DFT results

crystal & case & functional & remark & result \\
\hline
single Fe adatom on uncoated TaC(100) & - & r2SCAN+rVV10 & this method missed its lab check on barriers & lowest hopping diffusion barrier 0.455 eV \\
the gas-phase abstraction Al(CH3)3 + O → Al(CH2)(CH3)2 + OH & - & r2SCAN-D4//ωB97X-D3(BJ) & - & enthalpy of reaction at 298 K -40.8 kJ mol⁻¹ \\
fluorinated monoclinic HfO$_{2}$($\bar{1}$11) with a surface F density of 18.3 × 10¹⁴ cm⁻² & surface Hf atom (bonded to 3 O and 4 F, and to S of the adsorbate; 2.1 Å below the adsorbate-free surface's top heavy atom) beside intact adsorbed BuSH, areal coverage of 0.76 per square nanometer & r2SCAN+rVV10 & the surface is metastable, as it has a lower form; a bond of the surface opens & shortest Hf–O bond length 1.95 Å; Hf-O bond length (max) 2.28 Å; shortest Hf–F bond length 2.05 Å; Hf-F bond length (max) 2.37 Å; r(Hf_surf–S_ads) 2.90 Å \\
the transition state of the gas-phase protolysis MoOCl3 + HN(CH3)2 → MoO(N(CH3)2)Cl2 + HCl & doublet path & ωB97X-D3(BJ) & - & breaking molybdenum–chlorine bond distance 2.81 Å; Mayer bond order (MBO) of the Mo–Cl bond being broken 0.37; breaking hydrogen–nitrogen bond distance 1.74 Å; Mayer bond order (MBO) of the H–N bond being broken 0.09; r(Mo–N) for the bond being formed 1.97 Å; forming-bond Mo-N Mayer BO 0.89 \\